Simulation summary

According to ωB97X-D3(BJ), gaseous FeCpH (name: (cyclopentadienyl)hydridoiron) has a shortest centre–ligand Fe–C bond distance of 2.231 Å, a max. central atom-ligand distance d(Fe-C) of 2.309 Å, a r(Fe-H) (center to ligand) of 1.624 Å and a ∠Cp–Fe–H of 178 deg. According to ωB97X-D3(BJ), gaseous Fe(CO)3(NCMe)⁻ (doublet, anion of: (acetonitrile)tricarbonyliron) has a shortest centre–ligand Fe–C bond distance of 1.763 Å, a max. central atom-ligand distance d(Fe-C) of 1.774 Å, a distance between Fe and N of 1.916 Å, a min ∠C-Fe-C of 98 deg, a largest C–Fe–C bond angle of 114 deg and a C-Fe-N bond angle (min.) of 107 deg. At the ωB97X-D3(BJ) level, gaseous Fe(CO)4(SMe2)⁻ (doublet, in loosely held pieces, anion of: tetracarbonyl(dimethyl sulfide)iron) shows a minimum Fe-C distance of 1.770 Å and a distance between Fe and S of 5.311 Å. At the ωB97X-D3(BJ) level, gaseous FeCpCl(CO)⁺ (quartet, cation of: carbonylchloro(cyclopentadienyl)iron) shows a shortest centre–ligand Fe–C bond distance of 2.002 Å, a max. central atom-ligand distance d(Fe-C) of 2.224 Å, a distance between Fe and Cl of 2.082 Å, a ∠C–Fe–Cl of 101 deg, a C–Fe–Cp(centroid) angle of 121 deg and a Cl–Fe–Cp(centroid) angle of 138 deg. At the ωB97X-D3(BJ) level, gaseous Fe(C4H6)(CO)3 (name: (butadiene)tricarbonyliron) shows a shortest centre–ligand Fe–C bond distance of 1.781 Å, a max. central atom-ligand distance d(Fe-C) of 2.074 Å, a min ∠C-Fe-C of 93 deg, a largest C–Fe–C bond angle of 102 deg, a smallest C-Fe-C4H6 angle of 115 degrees and a largest C-Fe-C4H6 angle of 121 degrees. According to ωB97X-D3(BJ), gaseous Fe(C4H6)(CO)3⁻ (doublet, rearranged, anion of: (butadiene)tricarbonyliron) has a minimum Fe-C distance of 1.771 Å. According to ωB97X-D3(BJ), gaseous FeCp(NH2)⁻ (quartet, anion of: amido(cyclopentadienyl)iron) has a shortest centre–ligand Fe–C bond distance of 2.263 Å, a max. central atom-ligand distance d(Fe-C) of 2.516 Å, a distance between Fe and N of 1.930 Å and a ∠Cp–Fe–N of 177 deg. According to ωB97X-D3(BJ), gaseous FeCp(SiH3)(CO) (name: carbonyl(cyclopentadienyl)(silyl)iron) has a shortest centre–ligand Fe–C bond distance of 1.783 Å, a max. central atom-ligand distance d(Fe-C) of 2.238 Å, a distance between Fe and Si of 2.330 Å, a C–Fe–Cp(centroid) angle of 138 deg, a ∠C–Fe–Si of 85 deg and a ∠Cp–Fe–Si of 124 deg. At the ωB97X-D3(BJ) level, gaseous Fe(CO)4(NH3)⁺ (doublet, cation of: amminetetracarbonyliron) shows a shortest centre–ligand Fe–C bond distance of 1.853 Å, a max. central atom-ligand distance d(Fe-C) of 1.936 Å, a distance between Fe and N of 2.071 Å, a min ∠C-Fe-C of 89 deg, a largest C–Fe–C bond angle of 169 deg and a C-Fe-N bond angle (min.) of 90 deg. According to ωB97X-D3(BJ), gaseous FeCpCl(CO)2⁺ (doublet, cation of: dicarbonylchloro(cyclopentadienyl)iron) has a shortest centre–ligand Fe–C bond distance of 1.894 Å, a max. central atom-ligand distance d(Fe-C) of 2.116 Å, a distance between Fe and Cl of 2.141 Å, a θ_C-Fe-C of 90 deg, a ∠C–Fe–Cl of 91 deg and a smallest angle at Fe between C and a Cp ring centroid of 124 deg. According to ωB97X-D3(BJ), gaseous Fe(dmbd)⁺ (quartet, cation of: (2,3-dimethylbutadiene)iron) has a shortest centre–ligand Fe–C bond distance of 2.130 Å and a max. central atom-ligand distance d(Fe-C) of 2.220 Å. At the PBE0-D3(BJ) level, gaseous FeCp(SiH3)(CO)2 shows a closest Fe-C separation between the central atom and its ligands of 1.738 Å, a longest Fe-C bond length, centre to ligand of 2.087 Å, a central-atom-to-ligand Fe-Si distance of 2.282 Å, an IAO partial charge of the central Fe atom of 0.57 e and a net atomic charge of the central iron atom by Bader partitioning of 0.45 e. According to ωB97X-D3(BJ), gaseous Fe(CO)4(CNMe) (name: tetracarbonyl(methyl isocyanide)iron) has a shortest centre–ligand Fe–C bond distance of 1.800 Å, a max. central atom-ligand distance d(Fe-C) of 1.873 Å, a min ∠C-Fe-C of 89 deg and a largest C–Fe–C bond angle of 180 deg. At the ωB97X-D3(BJ) level, gaseous Fe(allyl)2⁻ (quartet, anion of: bis(allyl)iron) (remark: a ground state's spin is unsure) shows a shortest centre–ligand Fe–C bond distance of 2.014 Å, a max. central atom-ligand distance d(Fe-C) of 2.207 Å and an allyl-Fe-allyl angle of 168 degrees.